{"compound": "Fr2NaTlF6", "space_group": "Fm-3m, #225", "system": "neutral Fr monovacancy (V_Fr), supercell size: 40 atoms", "method": "DFT-r2SCAN", "net spin magnetic moment per cell [μ_B]": 1}
{"compound": "Li12Cu3Se2Br13", "space_group": "Cm, #8", "system": "widely separated impurity pair", "method": "DFT-r2SCAN", "remark": "doubtful: the moment doesn't fit the electron count, so bands are partly filled on this k-mesh", "net spin magnetic moment per cell [μ_B]": 0.995, "largest on-site spin moment [μ_B]": 0.482}
{"compound": "HfSnS3Se", "space_group": "P-1, #2", "system": "As atom occupying a S lattice site (As_S) (site 1 of 3), on 1 of 12 sublattice sites", "method": "DFT-PBEsol", "remark": "doubtful: the moment doesn't fit the electron count, so bands are partly filled on this k-mesh", "net spin magnetic moment per cell [μ_B]": 0.696, "largest on-site spin moment [μ_B]": 0.349}
{"compound": "CsPS3", "space_group": "Immm, #71", "system": "Sb atom occupying a S lattice site (Sb_S) (5-fold site), on 1 of 18 sublattice sites", "method": "r²SCAN+rVV10", "net spin magnetic moment per cell [μ_B]": 1, "largest on-site spin moment [μ_B]": 0.290}
{"compound": "B6P3AsSb2", "space_group": "Cm, #8", "system": "Se atom occupying a Sb lattice site (Se_Sb) (site 2 of 2), on 1 of 12 sublattice sites", "method": "DFT-r2SCAN", "remark": "doubtful", "net spin magnetic moment per cell [μ_B]": 0.112, "largest on-site spin moment [μ_B]": 0.048}
{"compound": "LuAlB2O6", "space_group": "R-3", "system": "Zn substituting for Al, 1 in 4", "method": "vdW-DF2", "net spin magnetic moment per cell [μ_B]": 0.999, "largest on-site spin moment [μ_B]": 0.106}
{"compound": "Zn2TiO4", "space_group": "Imma, #74", "system": "Ga atom occupying a Zn lattice site (Ga_Zn) (4-fold site), on 1 of 8 sublattice sites", "method": "TASK", "remark": "doubtful", "net spin magnetic moment per cell [μ_B]": 0.379, "largest on-site spin moment [μ_B]": 0.304}
{"compound": "InGa3Se2S2", "space_group": "P-3m1, #164", "system": "Ge atom occupying a Ga lattice site (Ge_Ga) (next to 1 Ga and 3 Se), on 1 of 18 sublattice sites", "method": "MS-PBEl", "remark": "doubtful", "net spin magnetic moment per cell [μ_B]": 0.250, "largest on-site spin moment [μ_B]": 0.044}